crystal; system; theory; remark; polymorph energy of the bulk from which the slab was cut, measured from the monoclinic (P21/c) bulk [meV per cation]
freestanding (010)-oriented HfO2 thin film 2 cation layers thick, cut from the ferroelectric orthorhombic Pca2_1 phase; c as the polar axis, 2 O removed from each side per 26 Å² cell, 2 F added for every O removed; r²SCAN on r²SCAN+rVV10 geometries; not checked against measurements; 61.7